SiO₂/Si(110) stack, Si atom (bonded to 3 Si at 2.34 to 2.39 Å; 2.1 Å from the defect's centre; 6.7 Å into the Si from the interface) at a Si vacancy (charge -1; spin moment 1 μB; 6.7 Å into the Si from the interface) in a stack by HSE06 ΔSCF (remark: atoms' shifts narrowly missed their lab check; one small model of the interface; the mean of any spin-split line; the frozen core made Si's shifts 12% too large in test molecules; not converged with the cell's size) -> Si 2p binding energy shift with respect to the average in the interior of defect-free silicon -1.16 eV
silicon-I, platinum–indium complex (Pt_Si–In_Si), charge +1, atom: Si with 1 Pt at 2.34 Å and 3 Si at 2.36 to 2.37 Å, 2.3 Å from the defect by PBEsol ΔSCF on r2SCAN geometries (remark: such values missed their lab check; one k-point can split like atoms by about 0.3 eV; the frozen core may make Si's shifts 10 to 20% too large; less sure, as charge may have moved towards the hole) -> Si 2p core-level binding energy shift from the defect-free crystal 0.41 eV